Calculated properties

| formula | method | remark | thermodynamic threshold (T = 0 K) [eV] |
|---|---|---|---|
| gas-phase dissociative ionization e⁻ + Cr(CO)4(PMe3) → Cr(CO)4⁺ + PMe3 + 2 e⁻ | ωB97M-V//ωB97X-D3(BJ) | not checked against measurements; far from the other functionals; a ground state's spin is unsure | 8.07 |